Relaxed structures from a DFT study of interstitial F at the Ga core of the 30° Shockley partial in GaAs (F-43m)

They can include metastable forms and reference structures, such as a clean host or a free molecule. Learned potentials proposed many of the starting structures, and made any amorphous part.

The defect in the dipole's cell (As288FGa288, charge -2, net moment 1 μB), relaxed in r2SCAN:
577
Lattice="21.4436 -19.6645 0.9696 20.3312 19.6645 -0.8532 0 0 16.0337" pbc="T T T"
As 12.492 9.404 -0.359
Ga 28.726 10.224 -0.285
As 17.195 6.133 -0.186
As 24.154 6.12 -0.153
Ga 19.515 6.943 -0.153
Ga 26.461 6.934 -0.206
As 19.487 9.396 -0.164
As 26.428 9.386 -0.208
Ga 14.825 10.226 -0.231
Ga 21.804 10.209 -0.157
As 14.843 12.682 -0.196
Ga 17.261 3.681 -0.123
Ga 24.223 3.667 -0.1
As 21.804 12.662 -0.12
Ga 17.174 13.494 -0.133
Ga 24.115 13.478 -0.146
As 24.137 15.932 -0.07
Ga 15.213 0.41 0.04
As 17.238 15.948 -0.035
Ga 19.565 16.774 -0.013
As 12.966 -0.459 0.11
Ga 26.863 -2.867 0.223
Ga 12.987 -2.92 0.276
Ga 10.733 -6.306 0.469
Ga 31.587 -6.168 0.532
As 10.757 -3.898 0.473
As 31.513 -3.736 0.451
Ga 33.725 -2.617 0.52
As 8.394 -7.008 0.6
Ga 6.103 -2.901 0.73
As 6.141 -0.429 0.89
Ga 3.901 0.438 0.979
As 41.202 -0.426 1.108
Ga 38.914 0.406 1.168
As 4.219 2.883 1.21
As 34.22 -0.321 1.346
Ga 6.585 3.679 1.281
As 6.635 6.138 1.375
Ga 34.492 3.743 1.507
As 34.527 6.188 1.54
Ga 8.981 6.929 1.556
Ga 11.333 10.246 1.628
As 11.428 2.808 1.675
As 32.186 3.006 1.678
As 13.69 6.129 1.719
Ga 29.911 6.994 1.672
As 29.893 9.434 1.696
As 9.584 -0.625 1.773
Ga 13.745 3.672 1.792
Ga 27.687 3.672 1.846
As 27.625 6.13 1.79
Ga 16.017 6.949 1.803
As 15.999 9.404 1.783
As 22.963 9.39 1.842
Ga 18.324 10.219 1.838
Ga 25.273 10.203 1.805
As 25.266 12.654 1.838
As 30.073 -0.428 1.944
As 18.437 2.858 1.905
As 25.387 2.852 1.908
Ga 20.749 3.672 1.916
As 20.682 6.124 1.859
Ga 22.995 6.937 1.851
As 18.334 12.673 1.874
Ga 20.654 13.488 1.895
As 23.224 -0.42 2.047
Ga 11.773 0.39 2.046
Ga 25.528 0.396 2.005
As 20.706 15.943 1.978
Ga 23.02 16.774 1.962
As 16.299 -0.417 2.09
Ga 18.589 0.408 2.056
As 18.723 -16.79 2.212
Ga 21.034 -15.961 2.181
As 21.041 -3.685 2.189
Ga 16.412 -2.871 2.207
Ga 23.354 -2.872 2.19
As 21.102 -13.503 2.254
Ga 16.498 -12.669 2.314
Ga 23.421 -12.687 2.266
As 16.502 -10.218 2.336
As 23.443 -10.23 2.292
Ga 18.81 -9.405 2.291
Ga 25.768 -9.417 2.337
As 18.788 -6.953 2.273
As 25.757 -6.961 2.309
Ga 14.16 -6.161 2.344
Ga 21.099 -6.138 2.257
As 14.123 -3.71 2.292
As 28.02 -3.685 2.294
Ga 28.085 -6.141 2.382
Ga 9.563 -3.013 2.408
Ga 30.343 -2.85 2.361
Ga 32.198 0.661 2.362
As 30.448 -10.263 2.484
Ga 11.881 -9.449 2.461
As 11.87 -7.012 2.486
As 32.808 -6.955 2.555
Ga 7.238 -6.197 2.621
As 7.254 -3.755 2.679
As 35.119 -3.618 2.697
Ga 35.135 -6.067 2.756
Ga 7.499 0.403 2.78
Ga 37.477 -2.909 2.94
As 2.816 -0.425 2.979
Ga 0.536 0.417 3.037
As 37.804 -0.45 3.165
Ga 35.54 0.383 3.287
As 7.803 2.823 3.271
As 35.624 2.872 3.471
Ga 10.179 3.591 3.608
As 10.165 6.075 3.589
Ga 33.379 6.994 3.563
Ga 31.086 3.851 3.693
As 31.05 6.266 3.684
Ga 12.496 6.93 3.701
As 12.499 9.4 3.655
Ga 28.737 10.229 3.72
As 14.935 2.855 3.838
As 28.847 2.852 3.838
As 17.193 6.129 3.823
Ga 26.468 6.947 3.799
As 19.491 9.396 3.843
As 26.434 9.398 3.799
Ga 14.826 10.236 3.773
As 14.841 12.697 3.794
As 21.919 2.853 3.931
Ga 17.255 3.675 3.888
Ga 24.223 3.668 3.906
As 24.161 6.123 3.853
Ga 19.514 6.942 3.856
Ga 21.808 10.212 3.851
As 21.817 12.668 3.885
Ga 17.173 13.496 3.884
Ga 24.131 13.489 3.86
As 24.181 15.946 3.931
Ga 22.061 0.401 4.04
Ga 28.933 0.365 3.964
As 17.226 15.95 3.965
Ga 19.555 16.774 3.996
As 12.79 -0.438 4.132
As 19.765 -0.416 4.061
As 26.637 -0.424 4.054
Ga 15.09 0.408 4.06
As 22.182 -16.784 4.176
Ga 17.581 -15.957 4.236
Ga 24.512 -15.956 4.191
As 17.574 -3.687 4.215
As 24.517 -3.693 4.225
Ga 19.875 -2.867 4.182
As 17.642 -13.498 4.302
As 24.583 -13.499 4.272
Ga 19.95 -12.681 4.268
Ga 26.917 -12.69 4.338
As 19.964 -10.225 4.294
Ga 22.279 -9.41 4.293
As 15.325 -6.96 4.34
As 22.261 -6.956 4.273
Ga 17.628 -6.139 4.278
Ga 24.581 -6.146 4.298
Ga 12.944 -2.888 4.281
Ga 26.833 -2.871 4.261
As 13.048 -10.235 4.442
As 26.949 -10.227 4.354
Ga 15.347 -9.408 4.351
As 29.296 -6.937 4.411
As 31.668 -3.588 4.411
Ga 29.285 -9.409 4.46
Ga 10.685 -6.155 4.475
Ga 31.629 -6.068 4.501
As 10.653 -3.694 4.478
As 8.389 -6.99 4.609
Ga 6.168 -2.895 4.732
Ga 34.086 -2.862 4.787
As 6.384 -0.433 4.832
Ga 32.265 0.651 4.847
Ga 4.075 0.412 4.938
As 41.164 -0.426 5.141
Ga 38.876 0.408 5.209
As 4.25 2.871 5.207
As 34.38 -0.44 5.281
Ga 6.605 3.666 5.276
As 6.65 6.133 5.37
Ga 34.513 3.761 5.489
As 34.534 6.201 5.548
As 32.231 2.977 5.64
Ga 8.991 6.928 5.559
Ga 11.33 10.26 5.627
As 11.401 2.801 5.692
As 13.686 6.118 5.733
Ga 29.903 7.012 5.713
As 29.888 9.448 5.718
Ga 13.728 3.656 5.809
Ga 27.677 3.676 5.825
As 27.619 6.135 5.798
Ga 16.012 6.945 5.81
As 16 9.403 5.787
Ga 18.326 10.214 5.845
Ga 25.272 10.203 5.815
As 30.252 -0.354 5.944
As 18.437 2.858 5.913
As 25.378 2.854 5.917
Ga 20.748 3.671 5.924
As 20.683 6.124 5.867
Ga 22.995 6.936 5.857
As 22.962 9.388 5.851
As 18.344 12.668 5.878
As 25.263 12.652 5.852
Ga 20.664 13.489 5.899
Ga 18.585 0.407 6.04
Ga 25.489 0.399 6.043
As 20.721 15.944 5.975
Ga 23.04 16.781 5.958
As 16.294 -0.416 6.061
As 23.196 -0.422 6.072
Ga 11.597 0.375 6.127
As 18.72 -16.788 6.223
Ga 21.034 -15.958 6.192
As 21.033 -3.685 6.205
Ga 16.399 -2.868 6.204
Ga 23.343 -2.873 6.208
As 21.103 -13.501 6.264
Ga 16.503 -12.662 6.321
Ga 23.423 -12.679 6.276
As 16.502 -10.213 6.348
As 23.45 -10.222 6.3
Ga 18.809 -9.402 6.303
Ga 25.778 -9.407 6.346
As 18.784 -6.95 6.287
As 25.775 -6.948 6.316
Ga 14.154 -6.149 6.343
Ga 21.095 -6.138 6.27
As 14.107 -3.699 6.283
As 28.077 -3.658 6.29
Ga 30.412 -2.789 6.326
Ga 11.874 -9.431 6.446
As 11.86 -6.992 6.445
Ga 28.106 -6.119 6.386
As 30.452 -10.259 6.49
As 32.792 -6.93 6.55
Ga 7.233 -6.195 6.639
Ga 9.532 -2.965 6.566
As 7.238 -3.759 6.719
Ga 35.136 -6.138 6.772
As 35.174 -3.681 6.856
As 2.886 -0.418 6.928
Ga 7.408 0.408 6.937
Ga 37.526 -2.881 6.954
As 9.579 -0.6 7.044
Ga 0.599 0.416 7.001
As 37.707 -0.418 7.204
Ga 35.406 0.44 7.33
As 7.768 2.84 7.298
As 35.603 2.902 7.48
Ga 10.155 3.588 7.623
As 10.159 6.075 7.602
Ga 33.369 7.002 7.567
Ga 31.09 3.728 7.676
As 31.069 6.183 7.678
Ga 12.489 6.934 7.706
As 12.496 9.408 7.658
Ga 28.724 10.237 7.734
As 14.942 2.847 7.847
As 28.818 2.88 7.838
As 17.195 6.132 7.83
Ga 26.46 6.938 7.81
As 26.428 9.39 7.809
Ga 14.83 10.221 7.782
As 14.855 12.68 7.81
Ga 29.009 0.431 7.91
As 21.913 2.852 7.942
Ga 17.252 3.679 7.895
Ga 24.22 3.669 7.917
As 24.153 6.122 7.864
Ga 19.515 6.943 7.865
As 19.49 9.396 7.853
Ga 21.807 10.211 7.86
As 21.81 12.666 7.897
Ga 17.187 13.491 7.884
Ga 24.122 13.487 7.871
As 24.156 15.941 7.946
As 26.703 -0.411 8.031
As 17.254 15.946 7.969
Ga 19.584 16.775 7.998
As 12.899 -0.433 8.113
As 19.724 -0.415 8.076
Ga 15.16 0.398 8.064
Ga 22.025 0.399 8.058
As 22.2 -16.785 8.175
Ga 17.581 -15.96 8.247
Ga 24.529 -15.96 8.189
As 17.552 -3.682 8.223
As 24.541 -3.684 8.226
Ga 19.856 -2.866 8.193
As 17.639 -13.5 8.31
As 24.592 -13.502 8.272
Ga 19.95 -12.682 8.277
Ga 26.928 -12.697 8.339
As 19.968 -10.225 8.301
Ga 22.284 -9.408 8.3
As 15.307 -6.953 8.348
As 22.27 -6.953 8.278
Ga 17.613 -6.134 8.287
Ga 24.592 -6.139 8.303
Ga 12.95 -2.887 8.292
Ga 26.865 -2.86 8.256
As 13.026 -10.215 8.447
As 26.954 -10.231 8.359
Ga 15.334 -9.404 8.359
As 29.297 -6.934 8.42
As 31.646 -3.582 8.422
Ga 29.287 -9.407 8.467
Ga 10.724 -6.252 8.49
Ga 31.629 -6.063 8.517
As 10.716 -3.846 8.495
As 8.394 -6.995 8.619
Ga 6.125 -2.872 8.75
Ga 34.012 -2.803 8.862
As 6.214 -0.408 8.92
Ga 3.959 0.424 8.987
As 41.232 -0.425 9.115
Ga 38.945 0.409 9.172
As 4.228 2.878 9.226
As 34.169 -0.36 9.291
Ga 6.589 3.675 9.293
As 6.641 6.139 9.389
Ga 34.491 3.753 9.516
As 34.525 6.196 9.549
Ga 8.986 6.929 9.569
Ga 11.33 10.259 9.635
As 11.415 2.796 9.698
As 32.194 2.993 9.69
As 13.687 6.124 9.736
Ga 29.91 6.998 9.69
As 29.89 9.438 9.712
Ga 13.728 3.664 9.808
As 27.623 6.133 9.806
Ga 16.014 6.944 9.819
As 16 9.4 9.799
Ga 25.271 10.203 9.823
As 18.43 2.857 9.923
As 25.384 2.853 9.924
Ga 20.743 3.669 9.934
Ga 27.684 3.675 9.864
As 20.68 6.122 9.877
Ga 22.993 6.935 9.869
As 22.961 9.388 9.86
Ga 18.324 10.216 9.855
As 18.338 12.672 9.893
As 25.264 12.653 9.857
Ga 20.658 13.489 9.911
As 9.514 -0.609 9.952
As 30.046 -0.411 9.971
Ga 25.52 0.399 10.022
As 20.713 15.945 9.996
Ga 23.03 16.777 9.977
As 16.268 -0.415 10.115
As 23.217 -0.421 10.059
Ga 11.697 0.367 10.093
Ga 18.565 0.407 10.076
As 18.736 -16.789 10.224
Ga 21.046 -15.96 10.193
As 21.039 -3.685 10.202
Ga 16.393 -2.866 10.227
Ga 23.352 -2.872 10.206
As 21.109 -13.503 10.269
Ga 16.498 -12.667 10.328
Ga 23.429 -12.685 10.28
As 16.501 -10.216 10.349
As 23.451 -10.228 10.306
Ga 18.809 -9.404 10.306
As 18.786 -6.951 10.287
As 25.769 -6.957 10.324
Ga 21.098 -6.137 10.272
As 14.099 -3.693 10.306
As 28.054 -3.677 10.304
Ga 25.776 -9.413 10.351
Ga 14.148 -6.145 10.363
Ga 28.097 -6.132 10.398
Ga 30.383 -2.824 10.359
Ga 32.177 0.652 10.406
As 30.451 -10.258 10.501
Ga 11.873 -9.43 10.48
As 11.856 -6.99 10.506
Ga 9.545 -2.961 10.477
As 32.795 -6.931 10.559
Ga 7.233 -6.191 10.64
As 7.249 -3.755 10.706
Ga 35.137 -6.135 10.771
As 35.184 -3.681 10.851
Ga 37.538 -2.889 10.949
Ga 7.527 0.397 10.91
As 2.841 -0.422 10.991
Ga 0.555 0.416 11.052
As 37.806 -0.435 11.153
Ga 35.533 0.386 11.239
As 7.781 2.836 11.304
As 35.627 2.873 11.464
Ga 10.156 3.584 11.619
As 10.162 6.071 11.609
Ga 33.378 6.992 11.575
Ga 31.087 3.839 11.707
As 31.051 6.257 11.696
Ga 12.49 6.929 11.712
As 12.494 9.402 11.666
Ga 28.736 10.225 11.738
As 17.188 6.125 11.841
Ga 26.467 6.945 11.817
As 26.432 9.396 11.816
Ga 14.825 10.223 11.79
As 14.841 12.682 11.821
As 14.925 2.848 11.855
As 21.918 2.852 11.947
As 28.842 2.855 11.854
Ga 17.247 3.67 11.907
Ga 24.223 3.667 11.924
As 24.16 6.122 11.87
Ga 19.51 6.939 11.874
As 19.488 9.393 11.861
Ga 21.805 10.21 11.869
As 21.814 12.666 11.905
Ga 17.172 13.494 11.9
Ga 24.127 13.487 11.878
Ga 28.912 0.37 11.998
As 24.173 15.944 11.956
As 17.228 15.95 11.992
Ga 19.556 16.774 12.012
As 19.764 -0.417 12.072
As 26.624 -0.429 12.066
Ga 15.062 0.401 12.101
Ga 22.06 0.4 12.055
As 22.186 -16.785 12.192
Ga 17.585 -15.957 12.245
Ga 24.516 -15.957 12.203
As 17.572 -3.689 12.225
As 24.527 -3.694 12.232
Ga 19.873 -2.869 12.196
As 12.75 -0.436 12.195
As 17.643 -13.499 12.314
As 24.585 -13.5 12.287
Ga 19.952 -12.682 12.281
As 19.965 -10.225 12.307
Ga 22.281 -9.411 12.306
As 15.324 -6.96 12.349
As 22.263 -6.957 12.285
Ga 17.627 -6.14 12.292
Ga 24.584 -6.146 12.311
Ga 12.935 -2.883 12.312
Ga 26.848 -2.875 12.277
Ga 26.919 -12.688 12.351
As 26.951 -10.225 12.369
Ga 15.346 -9.408 12.364
As 29.299 -6.932 12.429
As 31.668 -3.576 12.434
As 13.047 -10.237 12.45
Ga 29.286 -9.405 12.478
Ga 10.68 -6.153 12.514
Ga 31.631 -6.055 12.526
As 10.644 -3.691 12.53
As 8.387 -6.995 12.625
Ga 6.159 -2.902 12.752
Ga 34.047 -2.808 12.88
As 6.345 -0.437 12.9
Ga 32.27 0.625 12.889
Ga 4.048 0.415 12.986
As 41.153 -0.424 13.147
As 34.426 -0.399 13.249
Ga 38.86 0.409 13.224
As 4.239 2.874 13.229
Ga 6.591 3.682 13.291
As 6.641 6.141 13.393
Ga 34.514 3.751 13.495
As 34.535 6.192 13.556
Ga 8.985 6.927 13.573
Ga 11.327 10.254 13.641
As 11.38 2.782 13.721
As 32.233 2.964 13.651
As 13.675 6.11 13.748
Ga 29.905 7.004 13.726
As 29.89 9.44 13.732
Ga 13.718 3.644 13.823
Ga 27.677 3.676 13.844
As 27.619 6.134 13.815
Ga 16.006 6.938 13.828
As 15.993 9.397 13.808
Ga 25.27 10.197 13.832
As 30.239 -0.364 13.947
As 18.44 2.856 13.928
As 25.379 2.851 13.934
Ga 20.75 3.67 13.941
As 20.682 6.123 13.884
Ga 22.995 6.934 13.874
As 22.96 9.386 13.868
Ga 18.32 10.211 13.862
As 25.258 12.646 13.869
As 18.337 12.666 13.897
Ga 20.656 13.487 13.916
As 20.708 15.942 13.997
Ga 23.023 16.778 13.976
As 16.314 -0.423 14.072
As 23.198 -0.424 14.086
Ga 18.6 0.407 14.055
Ga 25.492 0.396 14.061
As 18.714 -16.788 14.238
Ga 21.029 -15.96 14.206
As 21.038 -3.688 14.215
Ga 16.412 -2.875 14.222
Ga 23.349 -2.876 14.217
As 21.1 -13.502 14.279
Ga 16.504 -12.667 14.333
Ga 23.42 -12.681 14.289
As 23.447 -10.224 14.314
Ga 18.811 -9.405 14.317
As 18.787 -6.953 14.299
As 25.771 -6.952 14.331
Ga 21.097 -6.14 14.283
As 14.122 -3.713 14.293
As 28.087 -3.655 14.297
Ga 11.618 0.373 14.253
As 16.503 -10.217 14.36
Ga 25.773 -9.41 14.36
Ga 14.163 -6.163 14.359
Ga 28.097 -6.114 14.399
Ga 30.455 -2.793 14.394
As 30.447 -10.264 14.508
Ga 11.88 -9.452 14.462
As 11.872 -7.016 14.459
As 32.781 -6.942 14.574
Ga 9.527 -3.012 14.636
Ga 7.23 -6.213 14.654
As 7.226 -3.774 14.74
Ga 35.125 -6.149 14.796
As 35.18 -3.705 14.868
Ga 37.514 -2.878 14.983
As 2.843 -0.419 14.956
Ga 0.56 0.415 15.025
Ga 7.339 0.425 14.99
F 32.819 -1.616 15.161
As 37.691 -0.413 15.222
As 9.514 -0.618 15.259
As 7.754 2.849 15.316
Ga 35.386 0.453 15.357
As 35.603 2.912 15.494
Ga 10.148 3.598 15.643
As 10.153 6.079 15.62
Ga 33.376 6.985 15.584
Ga 31.092 3.725 15.687
As 31.071 6.179 15.693
Ga 12.487 6.933 15.722
Ga 29.021 0.426 15.921
As 14.949 2.85 15.861
As 28.82 2.875 15.855
As 26.71 -0.414 16.048
As 21.917 2.85 15.958
As 19.738 -0.417 16.09
Ga 22.036 0.397 16.074
As 22.184 -16.787 16.195
Ga 24.512 -15.961 16.206
As 17.566 -3.689 16.238
As 24.538 -3.685 16.24
Ga 19.868 -2.869 16.207
Ga 17.579 -15.955 16.265
As 17.639 -13.497 16.327
As 24.578 -13.506 16.291
Ga 19.949 -12.681 16.293
As 19.967 -10.225 16.317
Ga 22.283 -9.409 16.317
As 22.268 -6.954 16.294
Ga 17.622 -6.141 16.303
Ga 24.589 -6.14 16.318
Ga 26.911 -12.706 16.359
As 26.933 -10.247 16.379
Ga 15.34 -9.414 16.375
As 15.317 -6.964 16.363
As 29.256 -6.979 16.436
As 13.034 -10.232 16.462
Ga 29.262 -9.438 16.486
